Si(110):Cl, reaction SiH2(g) + Cl* → SiH2Cl* (insertion in a surface bond) at a surface Si atom, 1.25 nm² cell
functional: transition-state theory on r2SCAN+rVV10
remark: not checked against measurements; a structure isn't fully relaxed; includes the strain of a crowded layer
log10 of the reaction rate per free site in s⁻¹ from the gas at 1 Torr and 400 °C: 1.4
log10 of the reaction rate per free site in s⁻¹ from the gas at 1 Torr and 600 °C: 1.6
log10 of the reaction rate per free site in s⁻¹ from the gas at 1 Torr and 800 °C: 1.7
log10 of the reaction rate per free site in s⁻¹ from the gas at 1 Torr and 1000 °C: 1.8

α-cristobalite SiO2(101) with a single-silanol density of 4.9 × 10^14 cm⁻², etch step (*O)2SiF2 + CF2(g) → (*O)SiF2-CF2-*O (CF2 inserting into the Si-O back bond; once the site has reacted with 1 HF), 1.63 nm² cell
functional: transition-state theory on r2SCAN+rVV10
remark: this method missed its lab check on barriers
log10 of the reaction rate per free site (s⁻¹) from the gas at 1 Torr and 25 °C: -3.2
log10 of the reaction rate per free site (s⁻¹) from the gas at 1 Torr and 250 °C: -1.5
log10 of the reaction rate per free site (s⁻¹) from the gas at 1 Torr and 600 °C: -0.5
log10 k (k in s⁻¹) at 25 °C, starting from the adsorbed state: 1.3
log10 k (k in s⁻¹) at 250 °C, starting from the adsorbed state: 5.4
log10 k (k in s⁻¹) at 600 °C, starting from the adsorbed state: 7.6